{"compound": "TaW₂Pt", "space_group": "Fm3̄m", "method": "GGA-PBEsol", "density [g/cm³]": 19.27, "mean distance to the nearest neighbour [Å]": 2.751, "lattice constant a [Å]": 6.353, "mean distance from the Pt site to its 8 nearest neighbours [Å]": 2.751}
{"compound": "NdBiO₂Te", "space_group": "P2₁/m", "method": "GGA-PBEsol", "density [g/cm³]": 7.869, "mean distance to the nearest neighbour [Å]": 2.484, "lattice constant a [Å]": 7.029, "lattice constant b [Å]": 4.086, "lattice constant c [Å]": 7.872, "β of the conventional cell [°]": 106.8}
{"compound": "Fe₃Zn", "space_group": "Fm3̄m", "method": "GGA-PBEsol", "density [g/cm³]": 8.415, "mean distance to the nearest neighbour [Å]": 2.462, "lattice constant a [Å]": 5.686, "mean distance from the Zn site to its 8 nearest neighbours [Å]": 2.462}
{"compound": "YAg", "space_group": "Cmcm", "method": "GGA-PBEsol", "density [g/cm³]": 6.890, "mean distance to the nearest neighbour [Å]": 2.978, "lattice constant a [Å]": 3.683, "lattice constant b [Å]": 10.87, "lattice constant c [Å]": 4.739, "mean distance from the Ag site to its 9 nearest neighbours [Å]": 3.028}
{"compound": "Se", "space_group": "Cmcm", "method": "HSE06+D3", "density [g/cm³]": 4.218, "mean distance to the nearest neighbour [Å]": 2.147, "lattice constant a [Å]": 10.21, "lattice constant b [Å]": 5.828, "lattice constant c [Å]": 4.178, "mean distance from the Se site to its first shell of neighbours [Å]": 2.147, "observed": "Se (α, blue, hexagonal, P3121): density = 4.79 g/cm³ (293 K)"}
{"compound": "ZrSi5CGe5", "space_group": "P3m1", "method": "r²SCAN", "density [g/cm³]": 4.212, "mean distance to the nearest neighbour [Å]": 2.283, "lattice constant a [Å]": 3.670, "lattice constant c [Å]": 20.51, "mean distance from the Zr site to its 4 nearest neighbours [Å]": 2.853}
{"compound": "Ga5N2PAs2", "space_group": "Imm2", "method": "r²SCAN", "density [g/cm³]": 5.402, "mean distance to the nearest neighbour [Å]": 2.128, "lattice constant a [Å]": 3.652, "lattice constant b [Å]": 18.54, "lattice constant c [Å]": 5.063, "mean distance from the Ga site to its first shell of neighbours [Å]": 2.152}
{"compound": "LuHfIn", "space_group": "P4/nmm", "method": "r²SCAN", "density [g/cm³]": 10.36, "mean distance to the nearest neighbour [Å]": 3.070, "lattice constant a [Å]": 4.339, "lattice constant c [Å]": 7.976, "mean distance from the Lu site to its 9 nearest neighbours [Å]": 3.264}